DFT results

At the r2SCAN level, CaMg2As2 (P-3m1) shows a lattice contribution to the thermal conductivity at 300 K, maximized over direction (Boltzmann equation, r2SCAN functional) of 7.32 W/m-K. According to r2SCAN+rVV10, BeHg₂Te₃ (Cc) (temperature: 300) has a lattice contribution to the thermal conductivity at 300 K, maximized over direction (Boltzmann equation, r2SCAN functional) of 0.73 W/m-K, a direction-averaged phonon thermal conductivity of the isotopically pure crystal at 300 K from the Boltzmann transport equation with r2SCAN of 0.64 W/m-K, a r2SCAN BTE 4ph share of heat-carrying phonon scattering at T = 300 K of 33.0 %, a phonon mean free path at 50% cumulative lattice thermal conductivity at 300 K (BTE, r2SCAN) of 40.9 nm, a BTE-calculated LTC along the a axis at 300 K using r2SCAN of 0.67 W/m-K and a b-axis lattice thermal conductivity at 300 K from the Boltzmann transport equation with r2SCAN of 0.58 W/m-K. According to r2SCAN, Sc₂Li₄O₅ (Cmmm) has a lattice contribution to the thermal conductivity at 300 K, maximized over direction (Boltzmann equation, r2SCAN functional) of 6.74 W/m-K. According to r2SCAN, Pt₃ZnO₆ (Cmmm) has a lattice contribution to the thermal conductivity at 300 K, maximized over direction (Boltzmann equation, r2SCAN functional) of 27.67 W/m-K. According to r2SCAN, InLuO₃ (P6₃cm) has a lattice contribution to the thermal conductivity at 300 K, maximized over direction (Boltzmann equation, r2SCAN functional) of 10.70 W/m-K and a lattice thermal conductivity enhancement on isotopic purification at 300 K (r2SCAN) of 0.22 %. At the r2SCAN level, Al₆Sr₄O₁₂S (I-43m) shows a lattice contribution to the thermal conductivity at 300 K, maximized over direction (Boltzmann equation, r2SCAN functional) of 1.79 W/m-K. According to r2SCAN, InZn₂AgTe₄ (I-4) (temperature: 300) has a lattice contribution to the thermal conductivity at 300 K, maximized over direction (Boltzmann equation, r2SCAN functional) of 3.84 W/m-K, a direction-averaged phonon thermal conductivity of the isotopically pure crystal at 300 K from the Boltzmann transport equation with r2SCAN of 3.84 W/m-K, a four-phonon contribution to the total scattering rate of heat-carrying phonons at 300 K (r2SCAN) of 21.3 %, a phonon mean free path at 50% cumulative lattice thermal conductivity at 300 K (BTE, r2SCAN) of 141.9 nm, a BTE-calculated LTC along the a axis at 300 K using r2SCAN of 3.84 W/m-K and a b-axis lattice thermal conductivity at 300 K from the Boltzmann transport equation with r2SCAN of 3.84 W/m-K. At the r2SCAN level, CuPt-ordered Ga₀.₅Al₀.₅As shows a lattice contribution to the thermal conductivity at 300 K, maximized over direction (Boltzmann equation, r2SCAN functional) of 46.24 W/m-K.